{"compound": "SrGe₂B₂O₈", "space_group": "Pnma", "method": "DFT (r2SCAN)", "bulk modulus [GPa]": 95}
{"compound": "Ti₂Rh", "space_group": "Cmcm", "method": "DFT (r2SCAN)", "bulk modulus [GPa]": 168}
{"compound": "HfTi2Ni9", "space_group": "P4/mmm", "method": "DFT (r2SCAN)", "bulk modulus [GPa]": 208}
{"compound": "Ag₂Hf₃OF₁₂", "space_group": "R-3m", "method": "DFT (r2SCAN)", "bulk modulus [GPa]": 85}
{"compound": "PdAg₇", "space_group": "Fm-3m", "method": "DFT (r2SCAN)", "bulk modulus [GPa]": 113}
{"compound": "Y₃Pd₂Al₉", "space_group": "Immm", "method": "DFT (r2SCAN)", "bulk modulus [GPa]": 93}
{"compound": "MgPt9Sn2", "space_group": "P4/mmm", "method": "DFT (r2SCAN)", "bulk modulus [GPa]": 217}
{"compound": "CrZn8", "space_group": "I4/mmm", "method": "DFT (r2SCAN)", "bulk modulus [GPa]": 96}